Calculated properties

Within r2SCAN ΔSCF, a F–C defect pair ($\mathrm{F_{O}}$–$\mathrm{C_{O}}$) in α-alumina in No. 167 (charge -3, atom: C with 5 Al at 1.89 to 2.07 Å, part of the defect) (remark: such values missed their lab check; less sure, as charge may have moved towards the hole) is found to have a C 1s BE shift referenced to the carbon-on-aluminum defect with charge +1 of -13.15 eV and a final-state relaxation contribution to the C 1s BE shift (reference: C on the Al sublattice at charge +1) of -0.76 eV. A C atom (bonded to N and 3 C; C-N 1.48 Å, C-C 1.52 to 1.53 Å) of intact adsorbed SiH2(NHtBu)2 on clean (100) surface of silicon with p(2×2) ordering of buckled dimers (adsorbed at an areal density of 0.42/nm²) was studied in PBEsol ΔSCF on r2SCAN+rVV10 geometries (remark: not checked against measurements; at best metastable, as a reacted form is lower), where its core-level C 1s binding-energy shift (relative to C bonded to N and 3 C in gaseous SiH2(NHtBu)2) equals -0.13 eV. Within PBEsol ΔSCF on r2SCAN+rVV10 geometries, a C atom (in C2H6O2Sb; bonded to 3 H and C) of the adsorbed product of the step O-Sb(OEt)2* + H2O → O-Sb(OH)(OEt)* + EtOH (earlier: Sb(OEt)3 binds at O-H and loses OEt as EtOH) on α-cristobalite SiO2(101) with 4.9 single silanols per nm² (coverage 0.61 per nm²) (remark: not checked against measurements; the product may have lower forms; less sure, as electrons probably drifted into a level that the hole pulls down) is found to have a core-level C 1s binding-energy shift (relative to C bonded to 3 H and C in gaseous Sb(OEt)3) of 0.13 eV. A C atom (bonded to 2 O and C) of intact adsorbed acetic acid on hydroxyl-covered m-HfO$_2$($\bar{1}$11) with terminal OH at 2.3/nm², bridging OH at 2.3/nm² and H$_2$O at 2.3/nm² (adsorbed at an areal density of 0.76/nm²) was studied in r2SCAN ΔSCF on r2SCAN+rVV10 geometries (remark: not checked against measurements; at best metastable, as a reacted form is lower; less sure, as electrons probably drifted into a level that the hole pulls down), where its C 1s binding energy shift relative to C bonded to 2 O and C in gas-phase AcOH equals -1.11 eV and its final-state contribution to the C 1s core-level shift relative to C bonded to 2 O and C in gas-phase AcOH equals -1.88 eV. Within HSE06 ΔSCF on r2SCAN+rVV10 geometries, a C atom (bonded to 3 F and C; one of 2 alike) of intact adsorbed hexafluoroacetylacetone (enol) on bare β-Si3N4(0001) (coverage 0.67 per nm²) (remark: not checked against measurements; the surface is metastable, as it has a lower form; at best metastable, as a reacted form is lower) is found to have a C 1s core-level shift relative to C bonded to 3 F and C in gas-phase Hhfac, averaged over 2 such atoms of -1.37 eV. A C atom (in C5H7O2; bonded to H and 2 C) of reacted acetylacetone (enol) (split into C5H7O2 (on Ga) and H (on O)) on hydroxylated β-Ga2O3(010), with 5.8 terminal OH and 5.8 bridging OH per nm² (coverage 0.73 per nm²) was studied in r2SCAN ΔSCF on r2SCAN+rVV10 geometries (remark: not checked against measurements; other products may be lower), where its C 1s XPS chemical shift vs. C bonded to H and 2 C in the free acetylacetone (Hacac) molecule equals -0.70 eV, its initial-state part of the C 1s shift (relative to C bonded to H and 2 C in gaseous Hacac) equals 0.44 eV and its final-state (screening) part of the C 1s shift (relative to C bonded to H and 2 C in gaseous Hacac) equals -1.14 eV. A C atom (bonded to H, C and 2 Co, and to 3 Mo of the surface) of intact adsorbed dicobalt hexacarbonyl tert-butylacetylene on uncovered (110) face of molybdenum (adsorbed at an areal density of 0.65/nm²) was studied in r2SCAN ΔSCF on r2SCAN+rVV10 geometries (remark: not checked against measurements; partly dissociated, with a bond stretched by over 18%), where its core-level C 1s binding-energy shift (relative to C bonded to H, C and 2 Co in gaseous CCTBA, after adding the adsorbate-free surface's work function) equals -1.26 eV, its initial-state part of the C 1s shift (relative to C bonded to H, C and 2 Co in gaseous CCTBA, after adding the adsorbate-free surface's work function) equals 1.04 eV and its final-state (screening) part of the C 1s shift (relative to C bonded to H, C and 2 Co in gaseous CCTBA, after adding the adsorbate-free surface's work function) equals -2.30 eV. A C atom (in C3H9Si; bonded to 3 H and Si; C-Si 1.86 Å; one of 2 alike) of reacted SiMe3Cl (split into C3H9Si (on O) and Cl (on Zr)) on fluorinated m-ZrO$_2$(001) with 7.5 bridging F/nm² (adsorbed at an areal density of 0.93/nm²) was studied in r2SCAN ΔSCF on r2SCAN+rVV10 geometries (remark: not checked against measurements; other products may be lower), where its shift of the carbon 1s binding energy from that of carbon bonded to 3 H and one Si in trimethylsilyl chloride vapour equals -0.98 eV, its initial-state C 1s binding energy shift vs. C bonded to 3 H and Si in gas-phase SiMe3Cl equals 0.07 eV and its final-state component of the C 1s XPS shift relative to C with 3 H and Si neighbors in gaseous chlorotrimethylsilane equals -1.05 eV.